Simulation summary

According to r2SCAN meta-GGA, a dilute Ni solute in Hf5ZrN5 (C2/m) has a solution energy of Ni on the N site of 1.55 eV, a solution energy of Ni on the N site at saturation of 2.38 eV and a change in supercell volume on replacing one nitrogen atom with nickel of 11.5 Å^3.